Computed values

Au4MgSr2Ge3 (C222), Ga substituting for Ge (4-fold site), 1 in 9 by r²SCAN+D3(BJ) → near-Fermi-level density of states (DOS, window half-width ≈ 0.4 eV) 0.406 states/eV per atom
Fe4CoPdNi2 (I4mm), (100) surface, 3.6 Å film by PBEsol → near-Fermi-level density of states (DOS, window half-width ≈ 0.2 eV) 1.083 states/eV per atom, spin polarization near the Fermi level -64.97 %, highest spin magnetic moment among all atomic sites 2.962 μ_B
In2TeSe (P63mc), ultrathin sheet, 2 layers by HSE06+D3 (remark: doubtful) → VBM depth below vacuum 6.06 eV
WTaN (P3m1), (11-20) surface, 4.6 Å film by r2SCAN → near-Fermi-level density of states (DOS, window half-width ≈ 0.2 eV) 0.798 states/eV per atom
Fe3Sr2O3Se2 (Pbam), Sb substituting for Se, 1 in 8 by PBEsol → substitution energy 1.70 eV
VTi2C (P63/mmc), (11-20) surface, 5.9 Å film by r2SCAN → average nearest-neighbor distance 2.083 angstrom, extent of the slab's atomic coordinates along the surface normal 4.508 angstrom, closest atom–atom distance 1.982 angstrom
PtPdAl (Pnma), Zn substituting for Al, 1 in 8 by SG4 → substitution energy 1.20 eV
GaAgCa2N (P21/m), (010) surface, 5.4 Å film by r²SCAN+SOC → calculated band gap 0.00 eV
ZrTa2Al4 (I4/mmm) by LDA (remark: doubtful: it includes the strain energy of another functional's geometry) → E_form -0.36 eV/atom
BiInPd2Ti2 (I-42d) by MS1 → calculated minimum direct energy gap 0.480 eV
AgP3O8 (C2/m), (110) surface, 12.3 Å film by r2SCAN → surface energy γ 1.41 J/m2
Mo3TiS2Te6 (Pm), Bi substituting for Mo (next to 2 S and 4 Te), 1 in 6 by LDA → near-Fermi-level density of states (DOS, window half-width ≈ 0.4 eV) 0.638 states/eV per atom